Calculated properties

Mg2Ga2Al3(1 0 0) surface [C2/m], 9.5 Å film | DFT-PBEsol | work function: 4.04 eV
CaPtP(11-20) surface [P63/mmc], 8.0 Å film | mBEEF (remark: doubtful: it includes the strain energy of another functional's geometry) | surface energy: 1.19 J/m2
Mo6CoPt [P4/mmm], neutral Co-on-Mo antisite (next to 2 Co, 8 Mo and 2 Pt), 32-atom cell, from the pure elements | DFT-r2SCAN | formation energy: -0.01 eV
CsCdAs, film with its surfaces parallel to the (100) planes, about 9 Å thick (on the ordered crystal's own axes), with Sb for the outermost As | DFT-HSE06 | ionization energy: 3.16 eV